DFT results

δ′-LiAl3 (Pm-3m)
functional: r²SCAN
pressure coefficient of the highest zone-center phonon frequency: 7.83 cm⁻¹ per GPa
Grüneisen constant of the highest-wavenumber vibration at the Brillouin zone centre: 1.45
minimum Grüneisen parameter of zone-center modes above 50 cm⁻¹: 1.45
hydrostatic bulk modulus: 70 GPa
highest zone-centre vibrational wavenumber excluding the longitudinal-optical (LO) shift: 377 cm⁻¹